First-principles data

Crystal & Symmetry & Case & Functional & Remark & Result & observed \\
\hline
triclinic SrBaCdPbTe4 & P-1 & - & DFT-PBEsol & - & volume 34.9 Å³ per atom & - \\
orthorhombic cesium sodium hydride (CsNa2H3) & Immm & - & DFT-HSE06 & - & lattice constant a 4.175 Å; lattice constant b 4.765 Å; lattice constant c 11.92 Å; density 2.548 g/cm³; mean distance to the nearest neighbour 2.441 Å; shortest distance between two atoms 2.267 Å & - \\
trigonal indium tin antimonide (InSnSb) & P3m1 & - & DFT (LDA) & doubtful: it includes the strain energy of another functional's geometry & formation energy 0.02 eV per atom & - \\
monoclinic Ga8P2As3Sb3 & Pm & Sn_Ga defect (site 1 of 8), site fraction 1/16 & DFT-PBEsol & - & substitution energy 0.93 eV & - \\
rhombohedral rubidium niobium chloride (RbNbCl6) & R-3m & S_Cl defect, site fraction 1/24 & DFT-HSE06 & doubtful & theoretical widest gap near the Fermi level 1.435 eV & - \\
orthorhombic ordered Cs0.75Na0.25Te & Immm & - & WC & doubtful: it includes the strain energy of another functional's geometry & formation energy -0.89 eV per atom & - \\
monoclinic InAlGaP2As & C2 & - & DFT-PBEsol & doubtful & static dielectric constant 13.2 & - \\
tetragonal ordered InAs0.875Sb0.125 & I-42m & neutral Vac_As defect (site 2 of 3), simulation box of 32 atoms & DFT-HSE06 & - & theoretical widest gap near the Fermi level 0.439 eV; theoretical gap between filled and empty levels 0.000 eV & - \\
rhombohedral rubidium manganese bromide (Rb4MnBr6) & R-3c & neutral Vac_Rb defect (8-fold site), simulation box of 44 atoms & HISS & - & theoretical widest gap near the Fermi level 4.702 eV; theoretical gap between filled and empty levels 0.050 eV; net spin moment of the cell 19 μB; largest spin moment on one atom 4.678 μB & - \\
cubic magnesium silicide (Mg2Si) & Fm-3m & Zr_Mg defect, dopant: Zr, 2.5% & DFT-r2SCAN & doubtful: the moment doesn't fit the electron count, so bands are partly filled on this k-mesh & net spin moment of the cell 1.001 μB; largest spin moment on one atom 0.334 μB & - \\
cubic Sc6Al2CO & Fm-3m & Ga_Al defect, site fraction 1/8 & DFT-r2SCAN & - & density of states within about 0.4 eV of the Fermi level 0.452 states/eV per atom & - \\
Sc-Ni compound ScNi & - & (110)-cut slab, t ≈ 9 Å, outermost Ni atoms replaced with Pt & vdW-DF-C09 & - & theoretical band gap 0.00 eV & - \\
monoclinic tin platinum sulfide (Sn2PtS6) & C2/m & two-dimensional (2D) nanosheet, 2-layer stack & HSE06@PBE & - & electron affinity 4.61 eV & - \\
Pd3Te8 & R-3 & neutral Pd vacancy, 33-atom cell, Pd-rich & DFT-HSE06 & doubtful: it includes the strain energy of another functional's geometry & formation energy 1.63 eV & - \\
double perovskite Ba2YSbO6 & Fm-3m & Mo substituting for Sb, 1 in 4 & DFT (LDA) & doubtful: it includes the strain energy of another functional's geometry & substitution energy -2.06 eV & - \\
tetragonal magnesium manganese phosphide (MgMnP) & P4/nmm & Pb_Mg defect, site fraction 1/8 & DFT-PBEsol & - & substitution energy 1.88 eV & - \\
rhombohedral Ag-Cu compound Ag3Cu2 & R-3m & Zn_Cu defect (next to 3 Ag and 9 Cu), site fraction 1/16 & DFT-r2SCAN & doubtful & substitution energy -0.39 eV & - \\
Sr2Ga3Al & P-6m2 & neutral Al interstitial, 24-atom cell, from the pure elements & MACE-MPA-0 (machine-learned potential) & - & formation energy 1.03 eV & - \\
cubic Zr-Ru-Fe-Sn compound ZrRuFeSn & F-43m & - & MACE-MPA-0 (machine-learned potential) & - & longitudinal speed of sound in a polycrystal 5.599 km/s; transverse speed of sound in a polycrystal 3.030 km/s; elastic Debye temperature 397.7 K & - \\
hexagonal YHBrI & P6_3mc & two-dimensional (2D) nanosheet, 1L & HISS & doubtful & electron affinity 2.25 eV & - \\
orthorhombic Cu4CdHgSn2Te8 & Amm2 & - & DFT-HSE06 & - & theoretical band gap 0.42 eV & - \\
MoW3ReS9Te & Cm & - & MACE-MPA-0 (machine-learned potential) & doubtful: it includes the strain energy of another functional's geometry & energy of mixing from Mo4ReS9Te and W4ReS9Te in the Cm structure 5.218 meV/atom & - \\
rhombohedral Sr-Ca-Mg-Ga compound SrCa2Mg2Ga2 & R-3m & (11-20) surface, t_film = 9.7 Å & r2SCAN+SOC & doubtful: it includes the strain energy of another functional's geometry & surface energy 0.78 J/m² & - \\
chalcopyrite CuGaSe2 & I-42d & Zn_Cu defect, site fraction 1/10 & DFT-HSE06 & - & theoretical widest gap near the Fermi level 1.204 eV; theoretical gap between filled and empty levels 0.000 eV & undoped CuGaSe2 (chalcopyrite, I-42d): band gap = 1.68 eV (300 K) \\